## YAg(CO3)2 (C2/c)
r2SCAN meta-GGA results
highest polar longitudinal frequency: 1631 cm-1

## calcium gluconate (C2)
r2SCAN and r2SCAN+rVV10 results
highest polar longitudinal frequency: 3496 cm-1

## cobalt hydrogencyanamide (Pnnm)
r2SCAN and HSE06 results
highest polar longitudinal frequency: 3459 cm-1

## Cu2ZnSiTeS3 (Cm)
r2SCAN meta-GGA results
highest polar longitudinal frequency: 501 cm-1